{"formula": "Ge-I", "case": "Al–O complex (Al_Ge–O_i)", "xc": "HSE06", "remark": "shallow levels aren't counted", "energetically favoured charge state throughout the gap [e]": -1}